Computed values

At the DD-PBE0 level, one N atom replacing one O atom in a-InGaZnO$_4$ at a reduced density of 5.53 g/cm³ (at an O site originally bonded to Zn at 1.84 Å, Zn at 1.87 Å, In at 2.11 Å) (remark: a learned potential made the glass; not checked against measurements, and a related check on crystals missed; one site in one model; may include the glass's own relaxation) shows a trap depth E$_c$ − E$_t$ (+/−) of 1.15 eV and a trap level E$_t$ − E$_v$ (+/−) of 2.57 eV.
According to r2SCAN meta-GGA, substitutional hydrogen on an oxygen site, H_O, in amorphous indium gallium zinc oxide (In:Ga:Zn = 2:1:1) (mean over sites) (remark: a learned potential made the glass; not checked against measurements; the RPA puts such levels lower in energy; some of its traps are shallow in r2SCAN, and may ionise in a larger cell) has a trap depth E$_c$ − E$_t$ (+/−) of -1.04 eV and an E$_C$ − ε(+1/-1) after any downhill hop in each charge state of -1.14 eV.
At the dielectric-dependent range-separated hybrid r²SCAN level, Ge_B next to an adsorbed H atom in freestanding single-layer h-BN (remark: the conduction band edge is a weakly bound state; such values missed their lab check) shows a trap depth E$_c$ − E$_t$ (+/0) of 7.01 eV and a trap depth E$_c$ − E$_t$ (0/−) of 0.70 eV.
According to HSE06 hybrid DFT, an interstitial O$_2$ molecule in amorphous In-Ga-Zn oxide (In:Ga:Zn = 3:1:2) (at a site beside a void where it rests at charge 0 as a triplet O2 molecule, with O bonded to Zn at 2.48 Å, and O bonded to In at 2.46 Å) (remark: a learned potential made the glass; not checked against measurements, and a related check on crystals missed; one site in one model) has a trap depth E$_c$ − E$_t$ (0/2−) of 0.69 eV, a trap depth E$_c$ − E$_t$ (0/−) of 0.81 eV and a trap depth E$_c$ − E$_t$ (−/2−) of 0.57 eV.